Computed values

formula  case  method  remark  ¹¹⁵In quadrupolar coupling constant C_Q [MHz]  quadrupolar asymmetry parameter ηQ
amorphous InGaZnO₄ quenched at 270 K/ps  In atom (bonded to 6 O at 2.12 to 2.32 Å), quenched, defect-free, sample ID 7  r2SCAN meta-GGA  such values missed their lab check, which had only other elements; a learned potential made the glass  213  0.67